Computed values

| formula | space group | case | method | remark | result | expt. |
|---|---|---|---|---|---|---|
| GaN: GaN with 2 Mg added, and 2 Ga and 1 N removed, in charge state −1, structure fe4d40 | - | - | r2SCAN | - | energy difference ΔE with respect to the starting configuration -0.58 eV | - |
| CeH2P2O6 | P-3m1 | - | r²SCAN+rVV10 | - | self-trapped hole level depth 1.18 eV; hole self-trapping energy 0.37 eV | - |
| NiGeTe | P21/c | - | PBEsol | - | heat of formation -0.24 eV atom⁻¹ | - |
| IrTeSe | Pnma | - | r2SCAN | - | average volume per atom 21.8 Å^3/atom | - |
| Mg-doped Cu2O (10^17.5 cm⁻³) grown at 890 °C with an anion share of 1 | - | - | r²SCAN | - | acceptor ionization energy EA 0.145 eV | - |
| Mg3TeO6 | R-3 | - | r2SCAN | - | mass per unit volume 4.47 g/cm3; energy relative to competing phases -49 meV per atom; cohesive energy of the solid 4.78 eV atom⁻¹ | density = 4.45 g/cm³ (single crystal, X-ray density, X-ray diffraction) |
| CaHF | P42/mmc | - | HSE06 | - | calculated smallest direct gap 5.37 eV | - |
| surface made up of H2N–Si–CH2–Si–H dimers | - | - | r²SCAN ΔSCF with a full core hole | - | ΔBE(Si 2p, right atom) 0.53 eV | - |
| Mg3I5Cl | P31m | - | r²SCAN+rVV10 | - | heat of formation -1.37 eV atom⁻¹ | - |
| PtGe2 | Pnnm | (010) surface | PBE | - | surface formation energy 1.02 J m-2 | - |
| Ga10ScLu5O24 | I-4c2 | - | r2SCAN | - | heat of formation -2.77 eV atom⁻¹ | - |
| LuKO2 | R-3m | - | r2SCAN | - | average volume per atom 15.3 Å^3/atom | - |
| HfO2: the (−111) surface of monoclinic HfO2 with 1 C, 1 O and 2 H added, structure ef7343 | - | - | PBEsol | - | energy difference ΔE with respect to the starting configuration -3.61 eV | - |
| calcite-type GaBO3 | - | (10-14) surface, against: GaAs | HSE06, with the vacuum from r²SCAN+rVV10 | - | ionisation energy calculated with HSE06 9.34 eV; EA (HSE06) 2.99 eV | - |
| solid solution of 20 mol% GaAs in GaP, Hg-doped at a level of 10^16.5 cm⁻³, grown under hydrogen (10^−1.5 bar, 725 °C, anion share 0.5) and thermally annealed at 375 °C | - | - | HSE (33% exact exchange) defect energies in mass action | an upper limit | base-10 logarithm of the compensating charge per cubic centimeter 12 | - |
| CrB-type NbB | Cmcm | (010) surface | PBE | - | work function Φ 3.90 eV | NbB (Cmcm): work function = 3.61 eV (298 K) |
| Mo4W2K3As6 | I4/mmm | (001) surface | r2SCAN | - | work function Φ 1.51 eV | - |
| SrAcH5 | I41md | - | r2SCAN | - | calculated smallest direct gap 1.84 eV | - |
| Mg3LaP3 | P63/mmc | - | PBEsol | - | average volume per atom 23.1 Å^3/atom | - |
| covellite CuS | - | (11-21) surface | r2SCAN | - | surface formation energy 0.53 J m-2 | - |
| InCu | C2/m | - | r2SCAN | - | mass per unit volume 8.57 g/cm3; energy relative to competing phases 22 meV per atom; cohesive energy of the solid 3.18 eV atom⁻¹; DOS(EF) 0.24 per eV per atom | - |
| Mg2Ni5CuB | P4/mmm | (101) surface, no spin | r2SCAN | - | surface formation energy 1.98 J m-2 | - |
| Cu2La2SrO6 | I4/mmm | - | r2SCAN | - | mass per unit volume 6.66 g/cm3; energy relative to competing phases 8 meV per atom; cohesive energy of the solid 5.66 eV atom⁻¹ | - |
| NiCa | R-3m | - | r2SCAN | - | mass per unit volume 4.30 g/cm3; cohesive energy of the solid 3.22 eV atom⁻¹; DOS(EF) 0.583 per eV per atom | - |